DFT results

Formula; System; Theory; Remark; Deformation energy of the surface [eV]; Deformation energy of the adsorbate [eV]; Interaction energy of the deformed adsorbate and surface [eV]; Nonlocal dispersion term of the adsorption energy [eV]; Zero-point energy change on adsorption [eV]; Highest harmonic wavenumber of the adsorbate [cm-1]
MeOH adsorbed on amorphous SiO2 with 4.1 Si-CH3 per nm²; coverage 0.69 per nm², intact; r2SCAN+rVV10; one small patch, and a learned potential made the glass; 0.01; 0.01; -0.45; -0.19; 0.04; 3751